{"compound": "V_O + 2H defect close to the Al₂O₃/Ge(001) interface", "system": "interface 1 (upper Ge(001) against Al₂O₃) + 0.4 Å into a-Al₂O₃", "method": "TASK", "remark": "one site in one model; one charge is only metastable; the passivant doesn't stay bonded at the defect; the same calculation in HSE06 missed its lab check", "transition level above valence band of Ge (0/-1) [eV]": 2.00, "transition level above valence band of Ge (0/-2) [eV]": 1.46}
{"compound": "cubic Y2O3", "space_group": "Ia-3", "system": "Sc on Y's site, in its lowest form at each charge", "method": "DD-r2SCAN", "remark": "the supercell may bias an open shell's anisotropy; not checked against measurements", "lowest principal value of the elastic dipole (positive if it expands the crystal) (charge -1, Fermi level at the valence band top) [eV]": -6.5, "middle principal value of the elastic dipole (positive if it expands the crystal) (charge -1, Fermi level at the valence band top) [eV]": -4.6, "highest principal value of the elastic dipole (positive if it expands the crystal) (charge -1, Fermi level at the valence band top) [eV]": -2.2}
{"compound": "Zr-O bond breaking by H₂O₂(aq), without O-O scission, in ZrO₂ modeled as a Zr(OH)F₂-OZr(OH)₃ cluster", "system": "3 extra explicit H2O, [etchant] = 1 M, incoming ligand coordinates to the metal first", "method": "LC-ωPBE-D3(BJ)/SMD//B3LYP-D4", "remark": "this method missed its lab check; the change with temperature is unreliable; the metal has fewer neighbors than in many solids, so may react far more easily than its film; the metal may hold too few waters; ωB97M-V's barriers on metals are below measured ones; forms with a further bridge, which can be much lower, were left out", "log10 of the Eyring rate per bond in s⁻¹ (80 °C, 1 mol/L of etchant)": 3.0}
{"compound": "amorphous In-Ga-Zn oxide (In:Ga:Zn = 1:3:6)", "system": "Zn atom (bonded to 4 O at 1.97 to 2.09 Å), defect-free, quenched sample 7", "method": "LAK on r2SCAN geometries", "remark": "such values missed their lab check; a learned potential made the glass", "quadrupole coupling C_Q of ⁶⁷Zn [MHz]": 24.3}
{"compound": "bimolecular gas-phase exchange Zr(CH₃)Cl₃ + Al(CH₃)₃ → Zr(CH₃)₂Cl₂ + Al(CH₃)₂Cl", "method": "ωB97X-D3(BJ)", "Zr-C distance (new bond in the first product) [Å]": 2.18, "Zr-C Mayer bond order (new bond in the first product)": 1.06, "Hirshfeld charge on the Zr in the first product [e]": 0.69, "Al-Cl distance (new bond in the second product) [Å]": 2.11, "Al-Cl Mayer bond order (new bond in the second product)": 1.14, "Hirshfeld charge on the Al in the second product [e]": 0.58}
{"compound": "an extra Rh atom in amorphous Ta2O5", "system": "charge +2, mean over cells", "method": "HSE06 on r2SCAN geometries", "remark": "not checked against measurements; a learned potential made the glass", "barrier to migrate 10 Å from its lowest site [eV]": 1.82}
{"compound": "amorphous InGaZnO₄ cooled from the melt at 3 K/ps", "system": "O atom (bonded to 3 In and 1 Ga; 2.53 Å from the defect) at an O vacancy with one H 2.4 Å away (charge -1; as H on metal; the missing O was bonded to 2 Ga and 1 Zn; the metals nearest to the vacant site are Zn at 1.4 Å, Ga at 1.4 Å, Ga at 2.0 Å, Zn at 3.4 Å and Zn at 3.7 Å)", "method": "r2SCAN", "remark": "such values missed their lab check; a learned potential made the glass; it may ionize in a larger cell; metals trap two of the electrons, and in HSE06 such forms are almost never as stable as charge +1", "quadrupole coupling C_Q of ¹⁷O [MHz]": -1.57, "field-gradient asymmetry η": 0.87}
{"compound": "monoclinic zirconium(IV) oxide", "system": "Y–N complex (YZr–NO), charge +1, spin 1/2, on the O site with 3 Zr at a mean 2.09 Å, about C1 symmetry, nucleus: O with 3 Zr at 2.07 to 2.12 Å, 2.71 Å from the atom with the most spin", "method": "HSE06", "net p spin on the atom (in its PAW sphere) [electrons]": 0.022}